Computed values

According to PBE+D3(BJ), ordered GaTe₀.₅Se₀.₅ [P3m1, #156] (ε_biax = +1.6% in the (0001) plane, all other strains zero) has a lowest optical phonon at the zone centre (negative if imaginary) of 19.57 cm⁻¹.
According to PBE, CaMg2Sb2 [P-3m1] (+1.2% uniaxial strain along [1-100]) has a mean transverse strain of -0.302 %.